- monoclinic Sc₂AlInN₄ in Cm: revTPSS m_e* 0.50 m0